Simulation summary

Hg2Tl4Cl3F (C222, orthorhombic)
functional: r2SCAN
remark: doubtful: the cell and its end members may not have kept one structure
energy of mixing from HgTl2F2 and HgTl2Cl2 in the I4/mmm structure: 28.14 meV/atom

Hg2Tl4ClF3 (C222, orthorhombic)
functional: r2SCAN
remark: doubtful: the cell and its end members may not have kept one structure
energy of mixing from HgTl2F2 and HgTl2Cl2 in the I4/mmm structure: 36.70 meV/atom